Calculated properties

Calculations on the reaction SiCl4(g) → SiCl3* + Cl* (dissociative adsorption) at two top atoms that surface each other across a trough (bare Si and bare Si) on hydrogen-passivated silicon (110) surface outside the reaction site (1.25 nm² surface cell) with transition-state theory on rev-vdW-DF2//r2SCAN+rVV10 (remark: r2SCAN+rVV10 missed its lab check on barriers) yield a log10 of the rate constant of crossing the barrier in s⁻¹ (from the adsorbed state, 800 °C) of 10.7.
With transition-state theory on RPBE//r2SCAN+rVV10, we obtain for the reaction O-H* + O-GaEt2* → (O)2GaEt* + C2H6 (later ligand exchange; following O-H* + GaEt3 → O-GaEt2* + C2H6; the grafted Ga is bonded to one O and one OH of the surface) on amorphous SiO2 with 4.1 OH per nm² (1.45 nm² cell) (remark: r2SCAN+rVV10 missed its lab check on barriers; one patch of a glass that a learned potential made) a log10 of the rate constant of crossing the barrier in s⁻¹ (100 °C) of -1.6, a log10 of the rate constant of crossing the barrier in s⁻¹ (200 °C) of 1.3, a log10 of the rate constant of crossing the barrier in s⁻¹ (300 °C) of 3.3 and a log10 of the rate constant of crossing the barrier in s⁻¹ (400 °C) of 4.6.
Calculations on the reaction F* + H* → HF(g) (recombinative desorption) at the two atoms of one dimer (Si-F and Ge-H) on otherwise hydrogen-terminated Si(001)-2×1 surface (2.36 nm² supercell) with transition-state theory on RPBE//r2SCAN+rVV10 (remark: r2SCAN+rVV10 missed its lab check on barriers; the products lie above the transition state) yield a log10 of the rate constant of crossing the barrier in s⁻¹ (400 °C) of -4.1, a log10 of the rate constant of crossing the barrier in s⁻¹ (600 °C) of -0.1, a log10 of the rate constant of crossing the barrier in s⁻¹ (800 °C) of 2.4 and a log10 of the rate constant of crossing the barrier in s⁻¹ (1000 °C) of 4.1.